dititanium carbide (space group Fd-3m) | r2SCAN | length of lattice vector a: 8.628 angstrom; vs lab value: a = 8.6 Å (ordered carbon vacancies, 33 at.% C)
Ga2PtBa (space group R-3m), Y at the Ba position, 1 in 8 | r2SCAN | length of lattice vector a: 4.290 angstrom | lattice parameter c: 17.75 angstrom | avg. dopant–NN distance (20 neighbors): 3.768 angstrom | atomic volume change ΔΩ/Ω_0: -2.412 %
Bi2Sr4Sb (space group I-42d), Sn at the Sb position, 1 in 4 | r2SCAN | length of lattice vector a: 10.15 angstrom | lattice parameter c: 10.10 angstrom | avg. dopant–NN distance (8 neighbors): 3.616 angstrom | atomic volume change ΔΩ/Ω_0: 0.597 %
Bi2Pd2Sr (space group P-1) | PBEsol | length of lattice vector a: 4.748 angstrom | unit cell dimension b: 4.901 angstrom | lattice parameter c: 10.70 angstrom
strontium metatantalate (space group C2/m) | r2SCAN | length of lattice vector a: 10.01 angstrom | unit cell dimension b: 3.870 angstrom | lattice parameter c: 7.571 angstrom | D_calc: 6.811 g cm⁻³ | mean nearest-neighbor separation: 1.951 angstrom | conventional-cell β: 114.9 deg
CoHfGe2 (space group P4/nmm), Ti at the Hf position, 1 in 8 | r2SCAN | length of lattice vector a: 3.766 angstrom | lattice parameter c: 8.725 angstrom | avg. dopant–NN distance (12 neighbors): 2.824 angstrom | atomic volume change ΔΩ/Ω_0: -0.959 %
NiPtCo2Fe6 (space group P4mm), Mn at the Fe position (next to 4 Fe and 4 Ni), 8.33% Mn | PBEsol | length of lattice vector a: 2.744 angstrom | lattice parameter c: 15.33 angstrom | avg. dopant–NN distance (8 neighbors): 2.427 angstrom | atomic volume change ΔΩ/Ω_0: 0.097 %
GeS2O8 (space group C2/m), P at the O position (site 2 of 3), 1 in 24 | r²SCAN+D3(BJ) (remark: doubtful) | length of lattice vector a: 9.236 angstrom | unit cell dimension b: 7.233 angstrom
Sr2PtH4 (space group I4/mmm) | r2SCAN | length of lattice vector a: 3.836 angstrom | lattice parameter c: 13.97 angstrom
Zn8S3Se4Te (space group Pm) | r2SCAN | length of lattice vector a: 6.870 angstrom | unit cell dimension b: 3.971 angstrom | lattice parameter c: 13.03 angstrom
ilmenite-type zinc metasilicate, Au at the Zn position, 1 in 8 | r2SCAN | length of lattice vector a: 4.766 angstrom | lattice parameter c: 14.04 angstrom | avg. dopant–NN distance (3 neighbors): 2.146 angstrom | atomic volume change ΔΩ/Ω_0: 2.723 %
Au15GaCa12 (space group R-3) | r2SCAN | length of lattice vector a: 13.85 angstrom | lattice parameter c: 11.75 angstrom